We ran RPBE on r²SCAN geometries on Zr on Ru's site in amorphous Ru50Zr50 (mean over sites) (remark: not checked against measurements; a learned potential made the glass; only 1 site gave a value; sites were chosen for an easy hop of the host's atom) and found that its migration barrier into a neighboring Ru vacancy is 0.95 eV.